Calculated properties

r2SCAN run on orthorhombic IrVP (Pnma, orthorhombic) finished: electron effective mass m_e* along the a direction = 1.3 m_e, effective electron mass in the b direction = 1.4 m_e, conduction-band effective mass along c = 1.5 m_e
r2SCAN run on SrAl2Si2O8 (P-3c1) finished: in-plane (ab) electron effective mass = 0.47 m_e, conduction-band effective mass along c = 0.51 m_e